Calculated properties

Calculations on KSn₂Se₂S₂ (P1) with LC-ωPBE (remark: doubtful: it includes the strain energy of another functional's geometry) yield an enthalpy of mixing ΔH_mix from the Cm end members KSn₂Se₄ and KSn₂S₄ of 4.251 meV atom⁻¹.